- TiVO4 in I-4m2, -3% biaxial strain in the (110) plane: DFT-PBE N(E) within ~0.2 eV of EF 0.515 states/eV per atom, spin polarization near the Fermi level 91.72 %, largest on-site spin moment 0.945 μB, strain energy 13.62 meV atom⁻¹, ⟨σ∥⟩ (tension positive) -6.377 GPa
- B2 ScAl in Pm-3m, +1.2% biaxial strain in the (001) plane: DFT-PBEsol N(E) within ~0.2 eV of EF 0.412 states/eV per atom, mean Fermi velocity ⟨vF⟩ 4.478 10⁵ m/s, strain energy 1.054 meV atom⁻¹, ⟨σ∥⟩ (tension positive) 0.766 GPa
- CsCl-type PdMg in Pm-3m: DFT-PBE N(E) within ~0.2 eV of EF 0.433 states/eV per atom
- PtTe2 in P-3m1: vdW-DF-cx N(E) within ~0.2 eV of EF 0.434 states/eV per atom
- Ru3NiGeSi3 in Pm: revTPSS N(E) within ~0.2 eV of EF 0.403 states/eV per atom
- Mn3Fe3Sn2 in P4mm: DFT (r2SCAN) N(E) within ~0.2 eV of EF 0.563 states/eV per atom, spin polarization near the Fermi level -54.71 %, largest on-site spin moment 2.988 μB
- Au2In in Amm2: PBE+D3(BJ) N(E) within ~0.2 eV of EF 0.274 states/eV per atom
- Li2InSb in P4/mmm, (001) in-plane biaxial strain of +2.4%, no out-of-plane cell relaxation: DFT-PBEsol (remark: doubtful) N(E) within ~0.2 eV of EF 0.304 states/eV per atom, mean Fermi velocity ⟨vF⟩ 9.524 10⁵ m/s
- AgCu2Sn in Pmm2: DFT (LDA) (remark: doubtful) N(E) within ~0.2 eV of EF 0.266 states/eV per atom
- SnCuO2 in P4mm: r2SCAN+D3(BJ) N(E) within ~0.2 eV of EF 0.240 states/eV per atom, mean Fermi velocity ⟨vF⟩ 5.089 10⁵ m/s
- HfTiCu2Ge2 in I4mm, +2.4% biaxial strain in the (110) plane: DFT-PBEsol N(E) within ~0.2 eV of EF 0.334 states/eV per atom, ⟨σ∥⟩ (tension positive) 7.728 GPa
- NbCrCSi in P4/mmm: DFT-PBE N(E) within ~0.2 eV of EF 0.559 states/eV per atom, mean Fermi velocity ⟨vF⟩ 3.643 10⁵ m/s, spin polarization near the Fermi level 4.06 %, largest on-site spin moment 1.861 μB
- La3In in P63/mmc, under biaxial strain of -1.2% in the (10-10) plane: vdW-DF N(E) within ~0.2 eV of EF 1.518 states/eV per atom, strain energy 1.101 meV atom⁻¹, ⟨σ∥⟩ (tension positive) -0.586 GPa
- W2AuAl5 in P4/mmm: DFT-PBEsol (remark: doubtful) N(E) within ~0.2 eV of EF 0.200 states/eV per atom
- CrFeCoAg in F-43m, in the unit cell of CrFeCoZn: DFT (r2SCAN) N(E) within ~0.2 eV of EF 0.892 states/eV per atom, mean Fermi velocity ⟨vF⟩ 2.127 10⁵ m/s, spin polarization near the Fermi level -13.48 %, largest on-site spin moment 3.031 μB
- Ta3NbRu4 in I4/mmm: PBE+SOC N(E) within ~0.2 eV of EF 0.896 states/eV per atom